First-principles data

1. ThNi₂Ge₂ in I4/mmm: r2SCAN formation energy per atom -0.72 eV atom⁻¹
2. ZnAu2F8 in P21/c: r2SCAN+rVV10 bulk modulus 35 GPa
3. Cu₂SnTeS₂ in Cmc2₁: r2SCAN formation energy per atom -0.31 eV atom⁻¹
4. LaFeTeO₆(10-12) surface in P-31c: r2SCAN surface energy per unit area 0.99 J m-2
5. Sr₂SiTe₂S₂ in P2₁/m: r2SCAN+rVV10 bulk modulus 37 GPa
6. Sr₃GaGe₃ in Imm2: r2SCAN bulk modulus 45 GPa
7. K₄Sn₃Se₈ in Ccce, neutral vacant selenium site (Va_Se): r2SCAN+rVV10 change in total cell magnetization due to one vacancy 0.00 μB
8. KSnAs in P63mc, (10-11) surface: r2SCAN+rVV10 (remark: may be polar) surface energy per unit area 0.63 J m-2